{"compound": "In1 S8 Ti4", "space_group": "R-3m", "method": "r2SCAN meta-GGA", "ε2 at 3 eV excluding the intraband (Drude) term": 4.8, "ε2 at 5 eV excluding the intraband (Drude) term": 8.9}
{"compound": "Ba2 In1 Zn3", "space_group": "Fmmm", "method": "r2SCAN meta-GGA", "ε2 at 0.5 eV excluding the intraband (Drude) term": 61, "ε2 at 0.75 eV excluding the intraband (Drude) term": 40, "ε2 at 1 eV excluding the intraband (Drude) term": 32, "ε2 at 1.25 eV excluding the intraband (Drude) term": 23, "ε2 at 1.5 eV excluding the intraband (Drude) term": 14, "ε2 at 2 eV excluding the intraband (Drude) term": 6.0}